Simulation summary

Calculations on the reaction Al* + 3 F* + 3 Zn(C2H5)2(g) → Al vacancy + Al(C2H5)3(g) + 3 ZnF(C2H5)(g) at a top Al atom (originally bonded to 2 O and 2 F) on amorphous Al₂O₃ surface with an F coverage of 7.2 nm⁻² (1.11 nm² cell) with HSE06-D3(BJ)//r²SCAN+rVV10 (remark: r2SCAN+rVV10 missed its lab check on which materials etch; one patch of a glass that a learned potential made; the surface is metastable, as it has a lower form) yield an overall reaction energy per removed atom of 5.43 eV.